DFT results

r²SCAN gives Fe5Ir3 (P4/mmm) a bulk modulus B0 of 235 GPa. an optimally tuned hybrid (PBE-based, with a spin-orbit correction) gives BaCaZr2O6 (Imm2) a theoretical energy difference ΔEg between the smallest direct and fundamental band gaps using the optimally tuned (OT) hybrid of 0.04 eV. r²SCAN gives the (010) face of Ag2HgSiSe4 (Pmn2_1) an E_surf of 0.1 J m-2. r²SCAN gives Hf2Zr2O (P-3m1) a cell volume per atom of 19 Å3/atom. r²SCAN+rVV10 gives K8As2Te (R-3m) a net magnetic moment μ of 0.0 μB per atom. r²SCAN's bands fitted to HSE06's (with spin-orbit coupling) predicts that AgZnInTe3 (Cm) has a HSE06+SOC band gap of the bands used of 0.82 eV. r²SCAN predicts that Hf3C2O (C2/m) (wavelength: 633, thickness: 10) has a b* of 27, a CIE 1976 a,b chroma of 28, a flat-surface solar absorptance of 41 %, a T_vis (daylight, 10 nm thick film) of 55 %, a spectral bandwidth of optical hyperbolicity of 0.00 eV and a polarization-dependent reflectance difference (633 nm) of 21 points. r²SCAN predicts that LiSmS2 (R-3m) (remark: 4f levels left out) has a theoretical bandgap energy of 2.2 eV. r²SCAN gives the (10-13) face of CaAuP (P6_3/mmc) an E_surf of 0.9 J m-2. r²SCAN+rVV10 gives CdZn2Te3 (Imm2) a net magnetic moment μ of 0.0 μB per atom. r²SCAN predicts that V3Fe (Pm-3n) has a spectral bandwidth of optical hyperbolicity of 0.00 eV, a CIE 1976 a,b chroma of 4, a CIELAB lightness of 85, an a* (redness/greenness) of 0.00, a b* of 4 and a smallest principal plasma frequency ħω_p of 2.62 eV. HSE gives Ca4ZnO5 (C2/m) (carriers: both) a me* (HSE06, lightest direction) of 0.40 m0, a maximum eigenvalue of the electron effective mass tensor at the HSE06 level of 0.48 m0, an assured electron DOS mass mde calculated with the HSE06 hybrid functional of 0.42 m0, a HSE06 Fermi surface complexity factor for electrons of 1, an assured Fermi surface complexity factor for electrons from HSE06 of 1 and a smallest HSE06-calculated vertical energy difference between the electron band and the next band near the CB edge of 1.71 eV. r²SCAN+rVV10 predicts that Cr2VTe4 (C2/m) has an average interband ε2 from 800 to 2500 nm of 13.2, an average C_abs/V of a small sphere in water (λ = 700–1350 nm) of 6.3 μm² per μm³ and an average C_abs/V of a small sphere in water (λ = 400–700 nm) of 11.4 μm² per μm³. r²SCAN predicts that YAu2Si2 (I4/mmm) has an average interband ε2 from 800 to 2500 nm of 24.4, an average C_abs/V of a small sphere in water (λ = 700–1350 nm) of 6.1 μm² per μm³ and an average C_abs/V of a small sphere in water (λ = 400–700 nm) of 13.1 μm² per μm³. r²SCAN gives MgBe2Te3 (Cc) a density ρ of 4.52 g cm⁻³, an E_hull (compound itself excluded from the hull) of 44 meV/atom and a cohesive energy of 3.30 eV per atom. r²SCAN gives SrMg2O3 (Immm) a net magnetic moment μ of 0.0 μB per atom. r²SCAN gives the (011) face of Ti8ON3 (Cmmm) an E_surf of 2.4 J m-2. r²SCAN, from the optical spectrum gives SrPdGa3 (Cmcm) a conduction-electron plasma energy of 4.11 eV. r²SCAN gives HgBeS2 (I-42d) an a-axis lattice thermal conductivity at 300 K (r2SCAN, phonon BTE) of 2.16 W m-1 K-1, a component of the lattice thermal conductivity tensor along b at 300 K (DFT-r2SCAN, BTE) of 2.16 W m-1 K-1, a lattice thermal conductivity along the c axis at 300 K (BTE, r2SCAN) of 1.81 W m-1 K-1, a phonon mean free path at which the normalized cumulative κL reaches 0.5 (BTE with r2SCAN, T = 300 K) of 17.2 nm, an average lattice thermal conductivity κL at 300 K without isotope scattering (Boltzmann transport equation, r2SCAN) of 2.05 W m-1 K-1 and a four-phonon contribution to the total scattering rate of heat-carrying phonons at 300 K (BTE, r2SCAN) of 25.3 %. r²SCAN gives the (102) face of Li2Ta3N5 (C2/m) an E_surf of 1.2 J m-2. r²SCAN+D4 gives CuHg2BS4 (I-42m) a shear modulus μ of 21 GPa and a tensile modulus of 57 GPa. full matrix elements in PBEsol, on HSE06's bands predicts that AgBSe2 (I-42d) has a μe from full e–ph matrix elements of 210 cm² V⁻¹ s⁻¹. HSE predicts that Sn2Te3 (Pnma) has a theoretical minimum direct energy gap of 0.34 eV. r²SCAN+rVV10 gives the (310) face of TlSeS (C2) (remark: perhaps lowered by a distortion) an E_surf of 0.3 J m-2. Boltzmann equation in r²SCAN+rVV10, with Mg's mass set to 114.8 predicts that MgZnTeSe (R3m) (temperature: 300, mass of: Mg, mass: 114.8) has a coherence fraction κC/(κP + κC) at 300 K from r2SCAN BTE calculations with one element's mass modified of 0.72 %, a r2SCAN BTE 4ph share of heat-carrying phonon scattering at T = 300 K with mass substitution on one element of 14.1 %, a mean free path Λ50 at which the normalized cumulative κ_lat reaches 0.5 (r²SCAN BTE, one element's mass modified, T = 300 K) of 102.7 nm, a lattice thermal conductivity along the a axis at 300 K from the Boltzmann transport equation in r2SCAN with the atomic mass of one element changed of 11.20 W m-1 K-1, a b-axis lattice thermal conductivity at 300 K (BTE, r2SCAN) with the atomic mass of one element changed of 11.20 W m-1 K-1 and a r²SCAN Boltzmann transport lattice thermal conductivity κ_lat along c at 300 K with an artificial mass for one element of 8.35 W m-1 K-1. r²SCAN predicts that YMgGa3 (I-4m2) has an enthalpy of formation of -0.5 eV per atom. phonons alone in r²SCAN, at 300 K predicts that Dy5As4S (I4/m) has an electron MFP at 300 K (r²SCAN, incl. SOC correction if any) of 16.7 nm and a phonon-limited electrical resistivity at 300 K (r2SCAN, including any spin-orbit correction) of 18.71 μΩ cm. r²SCAN+U gives Li2Fe3F8 (P-1) a density ρ of 3.82 g cm⁻³ and an E_hull (compound itself excluded from the hull) of 29 meV/atom. r²SCAN gives double perovskite Sr2ZnUO6 a density ρ of 6.89 g cm⁻³, an E_hull (compound itself excluded from the hull) of 35 meV/atom and a cohesive energy of 5.77 eV per atom. r²SCAN gives MgTi4N5 (Immm) a density ρ of 4.99 g cm⁻³, an E_hull (compound itself excluded from the hull) of 7 meV/atom, a cohesive energy of 6.24 eV per atom and a density of states at the Fermi energy of 0.30 per eV per atom. Eliashberg theory (on r²SCAN's linear response, with PBEsol's spin-orbit correction) predicts that In5Te6 (R-3m) (spin-orbit: if heavy) has an isotropic Eliashberg Tc (r2SCAN, SOC-corrected where applicable) of 2.3 K, a r2SCAN superconducting critical temperature from the anisotropic Eliashberg equations with any spin–orbit coupling (SOC) correction applied of 2.4 K, a dimensionless e-ph coupling constant of 0.82, an ωln of 5.6 meV, an electronic heat capacity coefficient calculated with r2SCAN, after any correction for spin-orbit interaction of 13.57 mJ/(mol K²) and a clean-limit London penetration depth (r2SCAN, with any spin-orbit correction) of 67 nm. r²SCAN+rVV10 gives BiIn3Te2 (I4/mmm) a density ρ of 7.51 g cm⁻³, an E_hull (compound itself excluded from the hull) of 30 meV/atom, a cohesive energy of 2.86 eV per atom and a density of states at the Fermi energy of 0.33 per eV per atom.